Computed values

| crystal | space group | theory | average of the 12 shortest interatomic distances from the Rh site [Å] |
|---|---|---|---|
| ScRhAu4 | C2/m | GGA-PBEsol | 2.858 |